{"formula": "AsP3", "sg": "P-3m1", "xc": "RPA@r²SCAN", "enthalpy of mixing ΔH_mix with respect to pure P-3m1 phosphorus and P-3m1 arsenic [meV atom⁻¹]": 16.28}